Compound, Space group, Case, Method, Result
ordered In₀.₂Ga₀.₄Al₀.₄Sb, No. 44, (100) plane strained biaxially by -1%, PBEsol, a 4.427 Å; cell length b 4.357 Å; c 30.73 Å; crystallographic density Dx 5.139 g/cm³; avg. NN distance rNN 2.663 Å; d_min(Sb–first shell) 2.648 Å
Nd2NiO4, Fmmm, -, PBEsol, a 5.276 Å; cell length b 5.331 Å; c 12.17 Å; crystallographic density Dx 7.978 g/cm³; avg. NN distance rNN 2.066 Å